First-principles data

- Ca3LaPd2Zn4 (C2): SG4 formation enthalpy -0.42 eV atom⁻¹
- Ag7Cu (Fmmm): LDA formation enthalpy 0.04 eV atom⁻¹